First-principles data

compound	case	functional	remark	log10 of the permeability in mol/(m s Pa) (that cell's, dilute gas, 25 °C)	log10 of the permeability in mol/(m s Pa) (that cell's, dilute gas, 200 °C)	log10 of the permeability in mol/(m s Pa) (that cell's, dilute gas, 400 °C)	log10 of the permeability in mol/(m s Pa) (that cell's, dilute gas, 900 °C)
SiO₂ (amorphous, ordinary density, from bond switching)	one Ne atom, in the ring of 7 Si and 7 O forming one cell's limiting constriction, whose centre lies 2.39 Å from the nearest atom of the undistorted network, shortest contact 2.49 Å for Ne···O	transition-state theory on r²SCAN+rVV10	this method missed its lab check on average over such films; the glass is a bond-switching model; the top is approximate, as no saddle converged; uncertain by an order of magnitude or more; this model of silica is too open, and so too permeable	-15.8	-15.0	-14.6	-14.2